Calculated properties

formula, case, functional, remark, ZPE-uncorrected reaction energy (electronic energies only) [eV], "free energy of reaction, ΔG_r, at 200 °C and a partial pressure of 1 bar for each gas [eV]", "free energy of reaction, ΔG_r, at 300 °C and a partial pressure of 1 bar for each gas [eV]", "free energy of reaction, ΔG_r, at 400 °C and a partial pressure of 1 bar for each gas [eV]"
reaction Rh(CH2CHCHCH2)Cp(g) + 25/2 H2(g) → Rh(s) + 9 CH4(g), -, rev-vdW-DF2, "this method missed its lab check, putting depositions too far uphill", -10.90, -6.87, -6.43, -5.95
IrF6(g) + 4 Al(CH3)3(g) → IrAl(s) + 3 Al(CH3)F2(g) + 9 CH3(g), -, optB88-vdW//rev-vdW-DF2, "this method missed its lab check, putting depositions too far uphill", -0.11, -5.53, -6.50, -7.45
reaction Ru(EtCp)2(g) + 14 HCOOH(g) → Ru(s) + 28 CO(g) + 23 H2(g), -, optB88-vdW//rev-vdW-DF2, "this method missed its lab check, putting depositions too far uphill", 32.89, 2.95, -2.04, -7.06
the reaction 2 Ru(C6H6)(chd)(g) + 3 SiH3N(CH3)2(g) → Ru2Si3(s) + 2 C6H6(g) + 3 CH3NCH2(g) + 6 C2H2(g) + 8 H2(g), "chd: 1,3-cyclohexadiene", RPBE//rev-vdW-DF2, "this method missed its lab check, putting depositions too far uphill", 11.13, -0.03, -2.01, -4.01
the reaction NiCp(NO)(g) + 2 SiH3CH3(g) → NiSi2(s) + 1/3 CpH(g) + 2/3 C2H2(g) + HCN(g) + CO(g) + 10/3 H2(g) + 2 CH3(g), -, RPBE//rev-vdW-DF2, "this method missed its lab check, putting depositions too far uphill", 4.65, 0.61, -0.12, -0.85
reaction WBr5(g) + 9/4 Si2H6(g) → WSi2(s) + 5/2 SiBr2(g) + 27/4 H2(g), -, optB88-vdW//rev-vdW-DF2, "this method missed its lab check, putting depositions too far uphill", -0.60, -4.23, -4.91, -5.60
reaction 13 Al(C2H5)3(g) + 3 TiF4(g) → Ti3Al(s) + 12 Al(C2H5)2F(g) + 15/2 C2H4(g) + 15/2 C2H6(g), -, optB88-vdW//rev-vdW-DF2, "this method missed its lab check, putting depositions too far uphill", 0.10, -7.36, -8.86, -10.31
the reaction Mo(acac)3(g) + 1/4 Al(CH3)3(g) → Mo(s) + 1/4 Al(acac)(CH3)2(g) + 5/2 CH3CHCHC(CH3)O(g) + 3/2 CO2(g), acac: acetylacetonate, optB88-vdW//rev-vdW-DF2, "this method missed its lab check, putting depositions too far uphill", 1.85, -0.72, -1.22, -1.72
reaction MoH2Cp2(g) + 2 SiHCl3(g) + 2 H2(g) → MoSi2(s) + 2 CpH(g) + 6 HCl(g), -, optB88-vdW//rev-vdW-DF2, "this method missed its lab check, putting depositions too far uphill", 3.78, 1.70, 1.26, 0.83
reaction 8 NiSi2(s) + Ni(PF3)4(g) → 9 NiSi(s) + 4 SiP(s) + 3 SiF4(g), -, optB88-vdW//rev-vdW-DF2, "this method missed its lab check, putting depositions too far uphill", -11.24, -12.45, -12.67, -12.89
reaction 5 Al(CH3CH(CH2)CH3)3(g) + ScCp2Cl(g) → Al3Sc(s) + AlCp(g) + AlCl(g) + CpH(g) + 15 CH3C(CH2)CH3(g) + 7 H2(g), -, RPBE//rev-vdW-DF2, "this method missed its lab check, putting depositions too far uphill", 10.04, -5.55, -8.34, -11.13
the reaction 82/3 CuAl2(s) + [Cu(iPr-amd)]2(g) → 16/3 Al4C3(s) + 88/3 CuAl(s) + 4 AlN(s) + 17 H2(g), "iPr-amd: N,N'-diisopropylacetamidinate", r²SCAN+rVV10//rev-vdW-DF2, "this method missed its lab check, putting depositions too far uphill", -17.19, -28.29, -29.75, -31.24
reaction Ru(s) + SiH4(g) → RuSi(s) + 2 H2(g), -, r²SCAN+rVV10//rev-vdW-DF2, not checked against measurements, -1.50, -2.02, -2.12, -2.22
reaction 37/4 RhSi(s) + [RhCl(CO)2]2(g) → 9/4 Rh5Si3(s) + 2 SiO2(s) + 4 C(s) + 1/2 SiCl4(g), -, r²SCAN+rVV10//rev-vdW-DF2, "this method missed its lab check, putting depositions too far uphill", -12.41, -11.25, -11.03, -10.80
reaction Ru(chd)(CO)3(g) + 8 Al(CH3)3(g) → RuAl6(s) + 2 AlH(CH3)2(g) + C6H6(g) + 3 CO(g) + 20 CH3(g), "chd: 1,3-cyclohexadiene", rev-vdW-DF2, "this method missed its lab check, putting depositions too far uphill", 37.09, 24.08, 21.81, 19.56
reaction Ni(PF3)4(g) + SiHCl3(g) + H2(g) → NiSi(s) + 4 PF3(g) + 3 HCl(g), -, r²SCAN+rVV10//rev-vdW-DF2, "this method missed its lab check, putting depositions too far uphill", 4.03, 0.87, 0.26, -0.33